{"formula": "amorphous multicomponent oxide with In, Ga and Zn cations in a mole ratio of 3:1:1", "case": "O atom (bonded to 3 In and 1 Ga; 3.93 Å from the defect) at an O vacancy with one H 4.0 Å away (charge -1; as H on metal; the missing O was bonded to 2 In and 2 Zn; the metals nearest to the vacant site are Ga at 1.6 Å, In at 1.6 Å, Zn at 2.1 Å, Ga at 3.2 Å and Zn at 3.4 Å)", "xc": "r²SCAN", "remark": "such values missed their lab check; a learned potential made the glass; it may ionize in a larger cell; metals trap two of the electrons, and in HSE06 such forms are almost never as stable as charge +1", "quadrupole coupling C_Q of ¹⁷O [MHz]": 1.63, "field-gradient asymmetry η": 0.28}
{"formula": "amorphous InGaZnO4", "case": "O atom (bonded to 1 Ga and 2 Zn; 2.63 Å from the defect) at an O vacancy with one H 2.1 Å away (charge -1; as H on metal; the missing O was bonded to 1 Ga and 2 Zn; the metals nearest to the vacant site are Zn at 1.4 Å, Ga at 1.6 Å, Zn at 2.8 Å, Zn at 3.4 Å and Zn at 3.6 Å)", "xc": "LAK on r²SCAN geometries", "remark": "such values missed their lab check; a learned potential made the glass; metals trap two of the electrons, and in HSE06 such forms are almost never as stable as charge +1", "quadrupole coupling C_Q of ¹⁷O [MHz]": 5.29}
{"formula": "amorphous Ga-Zn oxide (Ga:Zn = 1:1)", "case": "O atom (bonded to 2 Ga and 2 Zn; to 2 Ga and 1 Zn without the defect; 2.99 Å from the defect) at an O vacancy holding one H (charge +1; as H on metal; the missing O was bonded to 2 Ga and 1 Zn; nearest metals Ga at 1.8 Å, Ga at 2.7 Å, Zn at 3.0 Å, Zn at 3.5 Å and Ga at 3.6 Å)", "xc": "HSE06 on r²SCAN geometries", "remark": "such values missed their lab check; a learned potential made the glass", "quadrupole coupling C_Q of ¹⁷O [MHz]": 2.63}
{"formula": "amorphous In-Ga oxide (In:Ga = 1:2)", "case": "O atom (bonded to 2 Ga; 3.21 Å from the defect) at an O vacancy (charge +2; the missing O was bonded to 1 In and 2 Ga; nearest metals In at 2.1 Å, Ga at 2.2 Å, Ga at 2.4 Å, Ga at 3.0 Å and Ga at 3.7 Å)", "xc": "r²SCAN", "remark": "such values missed their lab check; a learned potential made the glass; includes a lasting rearrangement of the glass", "quadrupole coupling C_Q of ¹⁷O [MHz]": -6.24, "field-gradient asymmetry η": 0.60}
{"formula": "amorphous In-Zn oxide (In:Zn = 1:2)", "case": "O atom (of a hydroxyl; neighbours Zn at 1.93 Å (which has 4 O), Zn at 2.00 Å (5 O); H at 0.962 Å; 0.96 Å from the defect) at interstitial H (charge -1; as a hydroxyl; nearest metals Zn at 2.4 Å, Zn at 2.5 Å, In at 2.9 Å, Zn at 3.0 Å and In at 3.1 Å)", "xc": "LAK on r²SCAN geometries", "remark": "such values missed their lab check; a learned potential made the glass; it may ionize in a larger cell; metals trap two of the electrons, and in HSE06 such forms are almost never as stable as charge +1; includes a lasting rearrangement of the glass", "quadrupole coupling C_Q of ¹⁷O [MHz]": -7.83, "field-gradient asymmetry η": 0.23}
{"formula": "a-Ga-Zn-O (cation ratio Ga:Zn = 2:1)", "case": "O atom (bonded to 1 Ga and 3 Zn; 2.41 Å from the defect) at an O vacancy with one H 2.3 Å away (charge -1; as H on metal; the missing O was bonded to 2 Ga and 1 Zn; the metals nearest to the vacant site are Zn at 1.2 Å, Ga at 1.7 Å, Ga at 2.5 Å, Ga at 3.0 Å and Ga at 3.1 Å)", "xc": "r²SCAN", "remark": "such values missed their lab check; a learned potential made the glass; metals trap two of the electrons", "quadrupole coupling C_Q of ¹⁷O [MHz]": -3.84, "field-gradient asymmetry η": 0.87}
{"formula": "a-Ga-Zn-O (cation ratio Ga:Zn = 5:1)", "case": "O atom (bonded to 2 Ga and 1 Zn; 3.86 Å from the defect) at an O vacancy with one H 3.9 Å away (charge +1; as H on metal; the missing O was bonded to 3 Ga; the metals nearest to the vacant site are Ga at 1.8 Å, Ga at 2.1 Å, Ga at 2.4 Å, Ga at 2.9 Å and Ga at 3.2 Å)", "xc": "HSE06 on r²SCAN geometries", "remark": "such values missed their lab check; a learned potential made the glass; the sign means little, as η is near 1", "quadrupole coupling C_Q of ¹⁷O [MHz]": -5.31}
{"formula": "amorphous multicomponent oxide with In, Ga and Zn cations in a mole ratio of 3:2:1", "case": "O atom (bonded to 2 In, 1 Ga and 1 Zn; to 2 In and 1 Ga without the defect; 2.81 Å from the defect) at an O vacancy with one H 6.8 Å away (charge +1; as H on metal; the missing O was bonded to 2 In, 1 Ga and 1 Zn; the metals nearest to the vacant site are Zn at 1.9 Å, In at 1.9 Å, Ga at 2.3 Å, In at 2.5 Å and In at 3.4 Å)", "xc": "HSE06 on r²SCAN geometries", "remark": "such values missed their lab check; a learned potential made the glass; includes a lasting rearrangement of the glass", "quadrupole coupling C_Q of ¹⁷O [MHz]": -3.03}